DFT results

At the PET-OMat-S (machine-learned potential) level, a nanosheet of TiSe2 shows an average in-plane Young's modulus of the sheet of 55.96 N/m.